Simulation summary

K2Te2O5 (potassium pyrotellurite) (P21/c)
functional: r2SCAN (on a learned potential's structures, which DFT didn't relax again where its forces were small, with any size correction from that potential's own relaxations)
interstitial Cu migration barrier along the lowest-energy path: 0.204 eV